DFT results

PBE gives Sr2BiTaO6 [P4/mmm] (remark: doubtful) a D(E) averaged from about 0.2 eV below to about 0.2 eV above EF of 0.099 states/eV per atom.
WC gives a sheet of HfNbSe4 (uniaxial strain of +0.5% in the sheet plane, transverse to the shortest primitive vector) a vacuum work function of 5.1 eV.
r2SCAN predicts that LuScO3 [P3m1] has a CBM effective mass of 1.01 m₀.
PBE gives cubic Ba2BiTaO6 [Fm-3m] ([001] axis strained uniaxially by -0.75%) a density of 7.774 g/cm^3, an avg. NN distance rNN of 2.243 Å, a shortest Bi–neighbor distance in the first coordination shell of 2.313 Å, a largest Bi–ligand distance in the first coordination shell of 2.339 Å and an avg. transverse strain εT of 0.157 %.